First-principles data

## Ir in Fm-3m, No. 225, randomly distributed Ag_Ir substitutional defects, 12.0 per 100 lattice sites
PBEsol results
minimum interatomic distance r_min for Ag-Ag pairs: 2.68 Å
smallest separation between any silver atom and its nearest iridium neighbour: 2.68 Å
minimum interatomic distance r_min for Ir-Ir pairs: 2.60 Å